Simulation summary

Task: estimate the HSE06 hybrid DFT result for Ga(OH)2Cl in C2/c.
Answer: calculated band gap 6.12 eV